According to hybrid DFT (HSE06), interstitial H (charge 0; as H on metal; nearest metals Zn at 1.8 Å, Ga at 1.9 Å, Ga at 2.8 Å, Ga at 2.8 Å and Zn at 3.1 Å) in amorphous mixed oxide of indium, gallium and zinc in the atomic proportions 1:3:2 (remark: not checked against measurements; a learned potential made the glass) has an energy above the mean of the adjacent charge states, positive if this form is never stable, only the hydride counted at -1 of 2.44 eV. According to LAK on r²SCAN geometries, an O atom (bonded to 4 In at 2.07 to 2.21 Å) in indium gallium oxide (amorphous, 1 In per 1 Ga) (defect-free, quenched sample 7) (remark: such values missed their lab check; a learned potential made the glass) has a ¹⁷O QCC (C_Q) of 1.60 MHz. According to LAK on r²SCAN geometries, Br-doped In2O3 (Ia-3, 4.17% of O sites substituted, 1.9×10²¹ cm⁻³) (periodic array of neutral dopants, at the undoped r2SCAN lattice, no spin-orbit coupling) (remark: not checked against measurements) has a calculated center of gravity of the in-gap impurity band relative to the valence-band maximum of 0.10 eV, a calculated low-energy edge of the impurity band in the forbidden gap, measured from the VB top of 0.03 eV, a calculated E_top − E_VBM for the impurity band in the gap of 0.14 eV, an in-gap impurity band (IB) occupancy of 100 %, a degree of localisation on Br of the impurity band in the gap of 11 % and a degree of localisation of the in-gap impurity band on the atoms neighbouring Br of 2 %. At the DFT (r2SCAN) level, an O atom (bonded to 1 In and 2 Ga; 3.91 Å from the defect) at interstitial H (charge +1; as a hydroxyl; nearest metals Ga at 2.4 Å, Ga at 2.6 Å, Ga at 2.7 Å, In at 2.8 Å and In at 2.9 Å) in amorphous In-Ga oxide (In:Ga = 1:5) (remark: not checked against measurements; a learned potential made the glass; without the cell's charged background, about 0.2 eV higher per unit of positive charge; with the core hole its sign may differ) shows an initial-state O 1s binding energy relative to the average for oxygen in the defect-free film of -0.28 eV and an O 1s binding energy shift in the initial-state approximation, relative to the same atom without the defect of -0.11 eV. According to harmonic transition-state theory on r²SCAN+rVV10//rev-vdW-DF2, the reaction TiCpCl3* → Ti(cyclo[CCHCHCHCH])Cl3* + H* on Al-terminated γ-TiAl(110) precovered with 7.3 CH3 per nm² (1.37 nm² cell) (remark: the same calculation in rev-vdW-DF2 missed its lab check on clean surfaces' barriers; the surface itself rearranges; the energy of spin polarization is rev-vdW-DF2's; the layer rearranges into a lower form than its reference; the barrier may be too high, as the path starts above the reactants' lowest state; counts from the reactant's rearranged layer; the top may be too high, as its layer is in a higher form than the reactant's; a lower path, on which other bonds change too, may exist; the slab's lower magnetic state isn't used; may be too fast, as any rise to the separated fragments isn't counted) has a base-10 logarithm of the forward reaction rate constant in s⁻¹ at 200 °C of -13.7, a base-10 logarithm of the forward reaction rate constant in s⁻¹ at 300 °C of -9.2 and a base-10 logarithm of the forward reaction rate constant in s⁻¹ at 400 °C of -6.0. At the DFT (r2SCAN) level, an O vacancy near the nitrided SiO2/Si(110) interface (3.4 Å into the amorphous SiO2 from interface 1, at a site bonded to 2 Si, Fermi level at the VBM of Si, against O2 molecules) (remark: one site in one model; not checked against measurements) shows an E_f (q = +2) of 7.73 eV, an E_f (q = +1) of 7.44 eV and an E_f (q = 0) of 5.66 eV. According to dielectric-dependent r²SCAN hybrid on r²SCAN geometries, Be_i at the 90° B-core Shockley partial in boron monoarsenide (F-43m, cubic) (Burgers vector 1/6⟨112⟩, line along ⟨110⟩, glide plane (111), core structure: glide set, with the double-period reconstruction, one defect per 13.5 Å of line) (remark: the same calculation in r2SCAN missed its lab check in Si; includes the potential of a charged line, which depends on the cell) has a dislocation binding energy of the defect with charge +2, positive if attractive of 1.75 eV. At the DFT (PBEsol) level, Os randomly substituted for Si in osmium monosilicide (Pm-3m, cubic) (6.1 per 100 lattice sites, or 12% of the Si sites, begun with parallel moments) (remark: relaxed without spin) shows a typical dNN(Si–Si) of 2.89 Å, a typical separation of Si from its nearest Os neighbour of 2.46 Å and a typical dNN(Os–Os) of 2.75 Å.